DFT results

compound & system & theory & remark & result \\
\hline
SiO$_{2}$(101) (α-cristobalite, 4.9 single SiOH/nm²) & reaction O-H* + Ru(EtCp)2 → O-Ru(EtCp)* + EtCpH (Ru(EtCp)2 = bis(ethylcyclopentadienyl)ruthenium) at a full inhibitor layer of (dimethylamino)trimethylsilane (bound by SiMe3(NMe2) + H* → SiC3H9* + C2H7N; 2.5 per nm²), lateral cell area 1.63 nm², under 10 Pa of gas & transition-state theory on optB88-vdW//r²SCAN+rVV10 & not checked against measurements; a higher saddle may lie on the way; with estimated vibrations & Arrhenius activation energy for reaction from the adsorbed state (250 °C) 3.68 eV; lg(k/s⁻¹) for the reaction starting from the adsorbed state, 250 °C -24.4; lg(k$_{rev}$/s⁻¹), T = 250 °C 6.5; log10 of the reactive sticking probability at 250 °C -35.7 \\
(100)-oriented silicon (2x1 reconstruction, each dimer atom passivated by one hydrogen atom) & ordered monolayer of the alkene C14H12 (Si-H* + R-CH=CH2 → Si-CH2CH2R*, R = biphenyl-4-yl), 3.38 molecules/nm², 2 per cell & rev-vdW-DF2 & - & mean molecule–substrate bond count 1 per molecule; mean d(C_mol–Si_surf) 1.91 Å \\
amorphous InGaZnO4 of low density (5.24 g/cm³) & O atom (neighbours Ga at 1.80 Å (which has 3 O), Zn at 1.94 Å (4 O), Zn at 1.95 Å (4 O); 2.91 Å from the defect) at an O vacancy holding one H (charge +1; as H on metal; the missing O was bonded to 2 Ga and 1 Zn; nearest metals Ga at 1.7 Å, Ga at 1.8 Å, Zn at 3.4 Å, Ga at 3.9 Å and In at 3.9 Å) & r2SCAN meta-GGA & such values missed their lab check; a learned potential made the glass & C_Q (e²qQ/h) of ¹⁷O -4.97 MHz; η (EFG) 0.78 \\
an adlayer of AlF on Mo(110) & 1.12 nm² cell & r²SCAN+rVV10//rev-vdW-DF2 & not checked against measurements & integral adsorption energy per adsorbate at 0.9 nm⁻² (negative if bound) -3.03 eV; integral adsorption energy per adsorbate at 7.1 nm⁻² (negative if bound) -3.57 eV; integral adsorption energy per adsorbate at 10.7 nm⁻² (negative if bound) -3.59 eV; integral adsorption energy per adsorbate at 14.3 nm⁻² (negative if bound) -3.39 eV \\